Computed values

## a Ge dangling bond (backed by three Si) near the interface of SiO2 on relaxed Si0.75Ge0.25(001), 0.5 Å into the Si0.75Ge0.25 from interface 2, total charge 0, reaction: Ge• + HCl → Ge-Cl + H
LC-ωPBE + transition-state theory with a kT/h prefactor results
remark: one path at one site in one model; the released atom ends up bonded, not free; not checked against measurements
log10 of the zero-point-energy-corrected forward reaction frequency in Hz (s⁻¹) at 125 °C: -1.8
log10 of the zero-point-energy-corrected forward reaction frequency in Hz (s⁻¹) at 400 °C: 4.5
base-10 logarithm of the reverse rate constant (s⁻¹) including zero-point energy at 125 °C: 0.6
base-10 logarithm of the reverse rate constant (s⁻¹) including zero-point energy at 400 °C: 5.9

## aqueous species GaCl2(H2O)–NH2, before any attack on the bond shown by the dash
B3LYP-D4/C-PCM results
internuclear distance of the scissile Ga–N bond to the leaving group: 1.997 angstrom